{"formula": "pristine Pt(111)", "case": "ordered monolayer of the alkyne C20H38 (R-C≡CH → RCC* + ½ H2, R = octadecyl), 5 molecules per nm², 1 per cell", "xc": "rev-vdW-DF2", "remark": "this kind of calculation missed its lab check; such changes were mostly too negative", "work function change upon coating [eV]": -2.03}
{"formula": "β-Si3N4", "case": "technetium substitutional on silicon (TcSi), net spin 0 μB at charge -3 and 1 μB at charge -4, in a metastable form at charge -4", "xc": "r²SCAN", "remark": "one charge is never the lowest (negative U); an unsure charge correction; one charge would lose its carrier to a band; such barriers missed their lab check, and real ones can be far lower", "ΔEb for electron capture, q = -3 (classical, from potential energy curves along the configuration coordinate) [eV]": 0.34, "ΔEb for e⁻ capture (Marcus), initial charge state -3 [eV]": 0.31}
{"formula": "amorphous SiO2 on amorphous InGaZnO4", "case": "Zn atom (bonded to 4 O at 1.92 to 2.08 Å; 4.5 Å from the defect's centre; 1.4 Å into the amorphous SiO2 from the interface) at an O vacancy with added N (charge +5; 2.1 Å into the amorphous InGaZnO4 from the interface) in a stack", "xc": "r2SCAN ΔSCF on HSE06 geometries", "remark": "atoms' shifts narrowly missed their lab check; one small model of the interface; includes a wider rearrangement of the stack; an unsure alignment; atoms move off their sites; the passivant doesn't stay bonded at the defect", "ΔBE (Zn 2p, same atom, with defect minus without) [eV]": 1.83}
{"formula": "amorphous SiO2 with a surface OH density of 4.1 nm⁻²", "case": "band of the symmetric N-C stretch of CH3 bonded to N (one mode per cell) at the reacting site after the step O-H* + SiMe3(NMe2) → O-SiMe2(NMe2)* + CH4, 1.5 nm² cell", "xc": "GGA-PBEsol", "remark": "such values missed their lab check in r2SCAN+rVV10; one small patch, and a learned potential made the glass; the product may have lower forms", "harmonic vibrational wavenumber ν̃ [cm⁻¹]": 920}